Simulation summary

Crystal  Method  E_step − E_terrace (adatom at the lower step edge) [eV]
a single Pd adatom at an A step (with a square microfacet) of Ti(0001)  RPBE  -0.372
a single Co adatom at an A step (with a square microfacet) of Rh(111)  GGA-PBEsol  -1.015
one Sb adatom at the triangular-microfaceted B step of the Ru(0001) surface  RPBE  -0.493